Formula & Space group & System & Theory & Remark & Result & experiment \\
\hline
monoclinic Au$_6$In$_3$Sb$_2$ & P2$_1$/c, No. 14 & - & PET-OMat-S (machine-learned potential) & - & volume per atom 23 A^3/atom & - \\
orthorhombic Cu$_3$AgO$_4$ & Pmmm, No. 47 & - & PBEsol & - & volume per atom 11 A^3/atom & - \\
(100)-oriented tetragonal CaAgAsO$_4$ surface & I$\bar{4}$, No. 82 & 5.6-Å-thick slab & r2SCAN & - & ionization potential 6.6 eV & - \\
(11$\bar{2}$0)-oriented trigonal SrMg$_5$P$_4$ surface & P$\bar{3}$m1, No. 164 & 4.2-Å-thick slab & HISS & - & EA 2.6 eV & - \\
lithium niobate-type MgTiO$_3$ & - & sodium replacing magnesium, on 1 of 8 sublattice sites & LDA & - & total magnetization of the cell 0.973 μ_B; maximum local spin moment 0.130 μ_B & - \\
monoclinic KAgCdS$_2$ & P2/c, No. 13 & neutral vacancy on the cadmium sublattice, 30-atom simulation cell, with respect to the elemental phases & PBEsol & - & formation energy E$_f$ 2.4 eV & - \\
(001)-oriented tetragonal PdAg$_2$ surface & I4/mmm, No. 139 & 17.8-Å-thick slab & HSE06 & - & calculated VBM–CBM gap 0.0 eV & - \\
orthorhombic Rh$_6$Zn$_5$B & Immm, No. 71 & - & PBEsol & - & formation energy -0.3 eV per atom & - \\
Ge3Bi2S6 & R3m & neutral S vacancy (site 1 of 6), 33-atom cell & r2SCAN+rVV10 & - & density of states within about 0.4 eV of the Fermi energy 0.209 states/eV per atom & - \\
(010)-oriented monoclinic SrCuInSe$_3$ surface & P2$_1$/m, No. 11 & 8.1-Å-thick slab & r2SCAN & - & calculated VBM–CBM gap 1.6 eV & - \\
monoclinic Sr$_3$Mg$_2$Al$_4$ & C2/m, No. 12 & - & SevenNet-0 (machine-learned potential) & - & bulk modulus B$_0$ 33 GPa & - \\
(010)-oriented monoclinic MgLa$_2$Co$_2$ surface & C2/m, No. 12 & 11.4-Å-thick slab & HSE06 & - & calculated VBM–CBM gap 0.0 eV & - \\
MgZnGa4O8 & R3m & Cd substituting for Ga (4-fold site), 1 in 16 & HSE06 & - & calculated largest eigenvalue gap in the neighborhood of the Fermi level 4.013 eV; calculated energy gap between occupied and unoccupied states 0.000 eV; total magnetization of the cell 1 μ_B; maximum local spin moment 0.079 μ_B & undoped Zn0.5Mg0.5Ga2O4 (alloy, spinel, Fd-3m): optical gap = 4.75 eV (single crystal, 298 K, direct, from α² extrapolation, optical absorption) \\
KAs2 & C2/m & - & HSE06 & - & volume per atom 30 A^3/atom & - \\
CaMg2Zn9 & C2/m & (100) surface, 8.5 Å film & HSEsol & - & calculated VBM–CBM gap 0.0 eV & - \\
(11$\bar{2}$0)-oriented hexagonal SrPtZn surface & P6$_3$/mmc, No. 194 & 8.7-Å-thick slab & PBEsol & - & work function Φ 3.3 eV & - \\
monoclinic Sn$_3$GeO$_8$ & Cm, No. 8 & neutral native oxygen interstitial, 36-atom simulation cell, with respect to the elemental phases & PBEsol+D3(BJ) & doubtful: it includes the strain energy of another functional's geometry & formation energy E$_f$ 1.4 eV & - \\
(10$\bar{1}$0)-oriented hexagonal ZrCuAl surface & P$\bar{6}$2m, No. 189 & 11.3-Å-thick slab & HSE06 & - & work function Φ 3.5 eV & - \\
rhombohedral CaSc$_2$MoO$_6$ & R3, No. 146 & neutral calcium-on-scandium antisite defect (site 1 of 2), 40 atoms/cell & r2SCAN & - & average nearest-neighbor outward relaxation at the defect site 0.161 Å; maximum host-atom displacement 0.248 Å & - \\
NbV$_2$Ga$_2$ & - & (001)-cut slab, ~10 Å thick ({110} of the parent tetragonal lattice), outermost V replaced by W & HSE06 & - & calculated VBM–CBM gap 0.0 eV & - \\
(110)-oriented monoclinic LaCu$_2$F$_6$ surface & C2/m, No. 12 & 3.7-Å-thick slab & HISS & doubtful: this k-mesh is coarse for a metal & EA 4.4 eV & - \\
monoclinic CdHgZn$_2$Se$_4$ & Pm, No. 6 & neutral vacancy on the selenium sublattice (next to 2 Cd, 1 Hg and 1 Zn), 32 atoms/cell & PBE0 & - & calculated largest eigenvalue gap in the neighborhood of the Fermi level 2.562 eV; calculated energy gap between occupied and unoccupied states 2.562 eV & - \\
(100)-oriented orthorhombic UPtGe surface & Imm2, No. 44 & 8.7-Å-thick slab & PBEsol & - & E$_{surf}$ 1.7 J/m^2 & - \\
tetragonal ThNiSi & I4$_1$md, No. 109 & - & r2SCAN & - & formation energy -0.8 eV per atom & - \\